DFT results

When In2AsSb in P-4m2 is calculated with vdW-DF-cx, the atomic volume is 32.1 Å³/atom.